We ran SCAN on BGaN2 in P3m1, trigonal ((0001)-plane biaxial strain: -2%) and found that its mean atomic volume is 8.5 A^3/atom.
We ran rMS-RPBEl on ordered CsAl0.5Ga0.5C2O6 in P-1, triclinic and found that its mean atomic volume is 14.3 A^3/atom.
When the Co-Pt compound Co3Pt5 in Cmmm, orthorhombic (NM calculation) is calculated with GGA-PBEsol, the mean atomic volume is 13.2 A^3/atom.
We ran r2SCAN meta-GGA on In3PAsSb in P3m1 and found that its mean atomic volume is 29.7 A^3/atom.